Σ3 (111)[11̄0] symmetric tilt grain-boundary diffusion of the substitutional Mo–vacancy pair, vacancy on Ni sites, in CsCl-type NiAl
functional: PBEsol
remark: not checked against measurements; a lower path may exist
migration energy along [11̄0]: 2.82 eV
migration energy along [112̄]: 2.82 eV
lowest activation energy for migration along the boundary minus that in the bulk: 0.21 eV
migration barrier in the easiest direction minus the bulk's, plus the segregation energy: -0.36 eV

diffusion of the interstitial N along the coincidence interface of IrAl(110) with O-terminated α-quartz SiO2(0001), 10:6 supercell match, relative rotation 0°, with the strain (1.4% and -0.6%) applied to SiO₂
functional: r2SCAN
remark: this method missed its lab check; an idealized interface
migration energy along [001]: 2.21 eV
migration energy along [11̄0]: 2.08 eV
lowest activation energy for migration along the boundary minus that in the bulk: 1.60 eV
migration barrier in the easiest direction minus the bulk's, plus the segregation energy: -1.96 eV

cubic RuSi [Pm3̄m], vacancy-assisted Sc migration, substitutional on the Si site, paired with V_Si
functional: RPBE on r²SCAN geometries
remark: not checked against measurements; activation energies built on it missed their lab check
3D migration barrier: 3.09 eV
energy of the highest solute–vacancy exchange transition state above the lowest-energy solute–vacancy pair: 3.09 eV

orthorhombic MoN [Pnma], Nb interstitial migration, lattice constants b < c < a
functional: PBEsol on r²SCAN geometries
remark: not checked against measurements; the perfect host can distort, which makes this less sure
migration energy along [010]: 2.69 eV
3D migration barrier: 2.79 eV
solution energy at the highest saddle point, relative to bulk Nb: 9.82 eV
ΔE (true interstitial − most stable form, on a host atom's site): 1.65 eV
activation energy for migration as a true interstitial, with no stop on a host atom's site: 1.89 eV

W [Pm-3n], Fe migration by the vacancy mechanism, on W's site, paired with a vacancy of W
functional: optB86b-vdW on r²SCAN geometries
remark: not checked against measurements
3D migration barrier: 2.74 eV
energy of the highest solute–vacancy exchange transition state above the lowest-energy solute–vacancy pair: 2.36 eV
solute–vacancy binding energy (positive = attractive): 0.02 eV

tetragonal TiAlN₂ [I4₁/amd], Ir interstitial migration, alloy with ordered site occupancies
functional: optB86b-vdW on r²SCAN geometries
remark: not checked against measurements
migration energy along [100]: 2.04 eV
3D migration barrier: 2.19 eV
solution energy at the highest saddle point, relative to bulk Ir: 11.20 eV

tetragonal Ru₂Al₃ [I4/mmm], vacancy-assisted Os migration, substitutional on the Ru site, paired with V_Ru
functional: RPBE on r²SCAN geometries
remark: not checked against measurements; an upper bound; activation energies built on it missed their lab check
in-plane migration barrier, (001) plane: 2.85 eV
upper bound on the migration barrier for three-dimensional diffusion: 6.70 eV
energy of the highest solute–vacancy exchange transition state above the lowest-energy solute–vacancy pair: 2.76 eV

hexagonal V₂AlC [P6₃/mmc], vacancy-assisted Pt migration, substitutional on the Al site, paired with V_Al
functional: RPBE on r²SCAN geometries
remark: not checked against measurements; activation energies built on it missed their lab check
in-plane migration barrier, (001) plane: 0.89 eV
energy of the highest solute–vacancy exchange transition state above the lowest-energy solute–vacancy pair: 0.89 eV

hexagonal ZrB₂ [P6/mmm], Si interstitial migration
functional: HSE06 on r²SCAN geometries
remark: not checked against measurements; a lower path may be missing; a hybrid on so coarse a k-mesh is unreliable in a metal
in-plane migration barrier, (001) plane: 4.41 eV

diffusion of the pair of substitutional Cl and a vacancy on Si sites along the coincidence interface of tetragonal WSi2(110) with Ti-terminated TiN(111), 4:9 supercell match, relative rotation 0.2°, with the strain (1.2% and 0.4%) applied to TiN
functional: RPBE
remark: the same calculation in r2SCAN missed its lab check; an idealized interface
migration energy along [1̄11]: 3.64 eV
migration energy barrier for the in-plane direction perpendicular to [1̄11]: 3.64 eV
lowest activation energy for migration along the boundary minus that in the bulk: 2.28 eV
migration barrier in the easiest direction minus the bulk's, plus the segregation energy: 0.07 eV

TiB2 [P6/mmm], Rh migration by the interstitial mechanism
functional: optB86b-vdW on r²SCAN geometries
remark: not checked against measurements
in-plane migration barrier, (001) plane: 0.73 eV
3D migration barrier: 2.19 eV
ΔE (true interstitial − most stable form, on a host atom's site): 0.41 eV
activation energy for migration as a true interstitial, with no stop on a host atom's site: 0.32 eV

Σ3 (111)[11̄0] symmetric tilt grain-boundary diffusion of the substitutional S–vacancy pair, vacancy on Ru sites, in CsCl-type RuAl
functional: r2SCAN
remark: not checked against measurements
migration energy along [11̄0]: 2.44 eV
migration energy along [112̄]: 2.44 eV